Simulation summary

compound & space group & theory & result \\
\hline
Fd-3m La2Hf2O7(110) on P21/c LaTaO4(100), fit 2 & - & r²SCAN+rVV10 with HSE06 band edges & hole barrier from La$_{2}$Hf$_{2}$O$_{7}$ into LaTaO$_{4}$ -0.0672 eV; electron barrier from LaTaO$_{4}$ into La$_{2}$Hf$_{2}$O$_{7}$ 0.838 eV \\
copper indium sulfide (110) on a silicon carbide (110) (F$\bar{4}$3m) substrate & - & r²SCAN+rVV10 & work per unit area to separate the interface into two free surfaces 1.72 J/m^2; shortest nearest-neighbour distance across the interface 1.80 angstrom; interface dipole barrier 0.0478 eV \\
Rh$_{5}$Ir$_{3}$ intermetallic & P4/mmm & r2SCAN meta-GGA & bulk modulus K 317 GPa \\
Cmcm ScSi(010) on R-3m Ti8C5(01-12) & - & r²SCAN+rVV10 & shortest nearest-neighbour distance across the interface 1.93 angstrom \\